## adsorbate-free (111) surface of CoSi$_2$ with Si/Co/Si as its top three atomic layers, surface Si atom (bonded to 3 Co and 3 Si, and to Cl of the adsorbate; level with the adsorbate-free surface's top heavy atom; one of 2 alike) beside intact adsorbed AlMeCl2, at a coverage of 0.91/nm²
r2SCAN+rVV10 results
remark: at best metastable, as a reacted form is lower
minimum Si–Co bond length: 2.25 Å
longest Si–Co bond length: 2.29 Å
Si-Si bond length (min): 2.56 Å
longest Si-Si bond distance: 2.61 Å
Si(surface)-Cl(adsorbate) bond distance: 2.31 Å

## pristine Rh(111), surface Rh atom (bonded to 9 Rh, and to Cl of the adsorbate; 0.1 Å above the adsorbate-free surface's top heavy atom; one of 4 alike) beside intact adsorbed MoCl5, at a coverage of 1.01/nm²
r2SCAN on r2SCAN+rVV10 geometries results
remark: includes a rearrangement of the slab
Bader charge on Rh in the ground state: 0.06 e
q$_{Bader}$(Rh) with the core hole (hole charge included): -0.06 e

## 3C-gallium(III) phosphide, O replacing P neighboring Si replacing Ga (OP–SiGa), charge 0, Cs symmetry, atom: the defect's O, with 1 Si and 1 Ga as neighbours
DFT-r2SCAN results
highest local vibrational mode (LVM) frequency with only this atom allowed to move: 743 cm-1
second-highest vibrational wavenumber from the single-atom partial Hessian (all other atoms frozen): 273 cm-1
single-atom vibrational frequency in the softest direction with all other atoms frozen: 217 cm-1

## substitutional Cl on a Si site at the C54 TiSi$_2$(001)/bcc Ta(110) coincidence interface, substituting for Si 0.7 Å from the interface plane, one solute atom per 1.18 nm², matched at 6:15 surface cells, rotated by 10.7°, Ta strained by 1.6% and 0.2%, with a the shortest axis and c the longest
DFT-r2SCAN results
remark: not checked against measurements; an idealized interface, with no sites tried inside the Ta
segregation energy E$_{seg}$ (zero: solute substituting in bulk TiSi$_2$, negative: bound): -0.40 eV

## ligand redistribution InHCl$_2$(g) + AlH$_3$(g) → InH$_2$Cl(g) + AlH$_2$Cl(g)
CCSD(T)//ωB97X-D3(BJ) results
remark: not checked against measurements
Δ$_r$H(298 K): -54.2 kJ/mol

## bare ZrN(100) following hydrogen adsorption, 2.4 × 10¹⁴ cm⁻² H added, cell area 0.84 nm²
r2SCAN+rVV10 results
work function Φ: 3.93 eV
change in work function from the unmodified surface: 1.64 eV

## (2×1) phase of Cl-covered Si(001), band of the antisymmetric deformation of GeH3 bonded to Ge (2 modes per cell) at the reacting site after the step GeH4(g) + Cl* → GeH3* + HCl(g) (at a surface Ge atom next to Si), simulation cell of 2.4 nm²
DFT-PBEsol results
remark: not checked against measurements; the product may have lower forms
out-of-plane IR intensity per cell: 0.2 km/mol

## clean Ge(100)-p(2×2) with buckled dimers, C atom (bonded to H and 2 C; one of 2 alike) of intact adsorbed MgCp2, at a coverage of 0.78/nm²
HSE06 ΔSCF on r2SCAN+rVV10 geometries results
remark: its lab check passed, but had no case like this; partly dissociated, with a bond stretched by over 18%; less sure, as electrons probably drifted into a level that the hole pulls down
C 1s binding energy (referenced to the vacuum level of the adsorbate-free surface, calibrated to one measured line): 288.95 eV